Calculated properties

We ran ωB97M-V//ωB97X-D3(BJ) on the gas-phase reaction Al(CH3)3 + SiH3OSiOSiH3 → Al(Si(CH3)(OSiH3)2)(CH3)2 (second reactant: a molecular model of a twofold Si, which is a silylene; surface modeled: silica) (remark: not checked against measurements; the new group bends back onto the metal, which a surface may not allow) and found that its Gibbs energy of reaction at 300 °C and 1 bar is -16.7 kJ/mol and its Gibbs energy of reaction at 400 °C and 1 bar is 1.2 kJ/mol.

We ran GGA-PBEsol on an ordered alloy with P substituting for 1 of 16 Ge atoms in Ge (space group #227) (neutral Ge15P cell of symmetry F-43m, in shear on (111) along [11-2], other stresses relaxed) and found that its true shear stress (at 38.5% shear strain) is 3.62 GPa.

When the CH₃OH* → CH₃O* + H* step on an Rh(111) slab with 2.5 Me-amd per nm² already adsorbed (1.57 nm² cell, Me-amd: N,N'-dimethylacetamidinate) is calculated with RPBE//rev-vdW-DF2, the activation barrier from the adsorbed reactant is 1.19 eV and the reverse activation barrier from the separately adsorbed products is 0.77 eV.

We ran r2SCAN+rVV10 on the reaction F(g) → F(surface) on Si(111), with one F on each top Si atom, after adsorbing 5.2 F per nm² (1.15 nm² cell) (remark: this method missed its lab check on metals; a rebuilt layer, which a real surface needn't reach) and found that its mean reaction energy (from zero up to this coverage) is -4.79 eV.

We ran GGA-PBEsol on polar o-HfO₂ with 6.25% of the cations replaced by Nd and 1.56% of the O sites left vacant as compensation ((111) film at -2% biaxial strain, one quasi-random Hf30Nd2O63 cell, uniform polarization reversal with the polar and spacer layers swapping roles) (remark: not checked against measurements) and found that its switching barrier is 59.0 meV per formula unit, its energy of the reversed state relative to the start, with the dopants left in place is 25.1 meV per formula unit and its spontaneous polarization (half the charge switched along c) is 51.8 μC/cm².

We ran r²SCAN on germanium on the silicon site next to carbon on the silicon site in 4H-SiC (4H polytype, charge 0, on the Si site with 4 C at 1.89 to 1.90 Å and the Si site with 4 C at 1.88 to 1.89 Å) (remark: such values missed their lab check) and found that its initial-state C 1s binding-energy shift from the perfect crystal (one atom 1.0 Å from the defect's centre) is 0.97 eV, its initial-state C 1s binding-energy shift from the perfect crystal (one atom 1.5 Å from the defect's centre) is 3.59 eV, its initial-state C 1s binding-energy shift from the perfect crystal (one atom 2.2 Å from the defect's centre) is 0.00 eV, its initial-state C 1s binding-energy shift from the perfect crystal (mean over 2 atoms 2.3 Å from the defect's centre) is 0.81 eV, its initial-state Si 2p binding-energy shift from the perfect crystal (mean over 2 atoms 2.6 Å from the defect's centre) is -0.03 eV and its initial-state C 1s binding-energy shift from the perfect crystal (mean over 2 atoms 3.1 Å from the defect's centre, the lower in value of 2 sorts there) is 0.12 eV.

When an O atom (bonded to 1 In, 1 Ga and 2 Zn; to 1 In, 1 Ga and 1 Zn without the defect; 3.91 Å from the defect) at an O vacancy holding two H (charge 0; as two H on metals; the missing O was bonded to 2 Ga and 1 Zn; nearest metals Ga at 1.7 Å, Zn at 2.6 Å, Ga at 2.6 Å, Ga at 3.1 Å and Ga at 3.1 Å) in amorphous indium gallium zinc oxide with an atomic ratio of In:Ga:Zn = 1:2:1 is calculated with HSE06 on r2SCAN geometries (remark: such values missed their lab check; a learned potential made the glass; includes a lasting rearrangement of the glass), the quadrupole coupling C_Q of ¹⁷O is 4.57 MHz.

We ran r2SCAN+rVV10 on a single adsorbed tantalum atom on (0001)-oriented ruthenium strained 1.5% in biaxial tension and found that its distance to the nearest Ru atom (at the easiest hop's saddle) is 2.31 Å, its height above the clean surface's outermost atom (at the easiest hop's saddle) is 1.74 Å, its Bader charge (at the easiest hop's saddle) is 0.85 e and its magnitude of its Hirshfeld spin moment (at the easiest hop's saddle) is 0.00 μB.

We ran RPBE on Nb diffusion along the Σ11 (113)[11̄0] symmetric tilt grain boundary in fcc Ir (remark: the same calculation in r2SCAN missed its lab check) and found that its energy of the substitutional Nb above the most stable state of Nb there is 0.00 eV and its energy of the pair of substitutional Nb and a vacancy on Ir sites above the most stable state of Nb there is 1.20 eV.

We ran r2SCAN on HSE06 geometries on nitrogen on the oxygen site next to nitrogen on the oxygen site in InGaZnO₄ (space group #10) (Ga and Zn ordered in rows, charge +1, spin 1/2, on the O site with 2 Ga and 2 Zn at a mean 1.99 Å and the O site with 2 Ga and 2 Zn at a mean 1.99 Å, about C2h symmetry, nucleus: N with 1 N at 1.39 Å, 1 Ga at 1.85 Å and 2 Zn at 2.27 to 2.29 Å, part of the defect and with the most spin, mean of 2 alike) (remark: the sign means little, as η is near 1) and found that its quadrupole coupling eQVzz/h of ¹⁴N is -3.29 MHz.

When the reaction Hf* + 4 F* + CH3COOH(g) → Hf vacancy + HfF3(CH3COO)(g) + HF(g) at a top Hf atom (originally bonded to 6 F; already out on the surface, 6.3 Å from its lattice site) on fluorinated monoclinic HfO2(-111), with 18.3 F per nm² (in a rebuilt form of the surface, 1.31 nm² cell) is calculated with ωB97M-V//r2SCAN+rVV10 (remark: r2SCAN+rVV10 missed its lab check on which materials etch; the surface has many rebuilt forms, and lower ones may exist; the surface is metastable, as it has a lower form), the overall reaction energy per atom removed is 2.62 eV.

We ran HSE06 on r2SCAN+rVV10 geometries on Sr-doped m-HfO₂ (space group P21/c), 3.12 cat.% Sr, with 1.56% compensating and 1.56% uncompensated vacancies on the O sites (stress-free, one quasi-random Hf31SrO62 cell) (remark: not checked against measurements) and found that its energy relative to the polar Pca21 phase is -51.5 meV per formula unit.

When B on Si's site next to Si on N's site in beta-Si3N4 (space group P63/m) (on the N site with 3 Si neighbours at a mean 1.73 Å, net spin 0 μB at charge 0 and 1 μB at charge -1) is calculated with HISS (remark: the same atoms are lower as another defect; one charge is never the lowest (negative U); such barriers missed their lab check, and real ones can be far lower), the Marcus capture barrier (electron capture at charge 0) is 0.03 eV.

When an N atom (in NO2; bonded to 2 O) of reacted HNO3 (split into NO2 (on Cu) and OH (on Cu)) on bare Cu(111) (coverage 1.14 per nm²) is calculated with RPBE ΔSCF on r2SCAN+rVV10 geometries (remark: not checked against measurements; other products may be lower), the core-level N 1s binding-energy shift (relative to N bonded to 3 O in gaseous HNO3, after adding the adsorbate-free surface's work function) is -8.88 eV.

We ran r²SCAN on In₂S₃ (monolayer, structure type α-In₂Se₃) (at +2% biaxial strain, in a form with sixfold metals and the middle anion off-centre, on the polar form's lattice) (remark: not checked against measurements) and found that its energy relative to the polar form is 74.84 meV per 5-atom cell.

When a Zn atom (bonded to 4 O; 3.22 Å from the defect) at an O vacancy holding one H (charge -1; as H on metal; the missing O was bonded to 3 Ga; nearest metals Ga at 1.6 Å, Ga at 1.7 Å, Ga at 2.2 Å, Zn at 3.3 Å and Ga at 3.5 Å) in amorphous ternary oxide containing gallium and zinc in a mole ratio of 2 to 1 is calculated with r²SCAN (remark: not checked against measurements; a learned potential made the glass; metals trap two of the electrons; without the cell's charged background, about 0.2 eV higher per unit of positive charge; with the core hole its sign may differ), the initial-state Zn 1s binding-energy shift (relative to its element's mean in the defect-free film) is -0.29 eV and the initial-state Zn 1s binding-energy shift (relative to the same atom without the defect) is -0.04 eV.